Calculated properties

[r²SCAN with half a core hole] amorphous InGaZnO4 of low density (5.53 g/cm³), O atom (neighbours Zn at 1.95 Å (which has 4 O), Zn at 1.95 Å (4 O), Zn at 2.02 Å (4 O), Zn at 2.04 Å (4 O); 3.45 Å from the defect) at an O vacancy (charge 0; the missing O was bonded to 1 In, 1 Ga and 1 Zn; nearest metals Zn at 1.4 Å, Ga at 1.7 Å, In at 1.9 Å, Zn at 2.8 Å and Zn at 3.4 Å), 1 eV broadening, energy scale calibrated to ZnO's measured peak (remark: not checked against measurements; a learned potential made the glass): peak cross-section of the O K-edge absorption (1st of 4 peaks) = 1.06 Mb, peak cross-section of the O K-edge absorption (2nd of 4 peaks) = 1.33 Mb, peak cross-section of the O K-edge absorption (3rd of 4 peaks) = 0.82 Mb, peak cross-section of the O K-edge absorption (4th of 4 peaks) = 0.55 Mb
[HSE06-D3(BJ)//r²SCAN+rVV10] low-cristobalite SiO2(101) surface with 4.9 F per 100 Å², etch step (*O)2SiF2 + CH3F(g) → (*O)SiF3 + *OCH3 (CH3F breaking the Si-O back bond; once the site has reacted with 1 HF), supercell cross-section 1.63 nm²: theoretical gap of the thin slab with its surface states (before the step) = 8.18 eV, highest occupied level of the slab (before the step, relative to vacuum) = -10.2 eV, lowest unoccupied level of the slab (before the step, relative to vacuum) = -2.02 eV, theoretical gap of the thin slab with its surface states (at the transition state) = 4.32 eV, theoretical gap of the thin slab with its surface states (with the products adsorbed) = 7.78 eV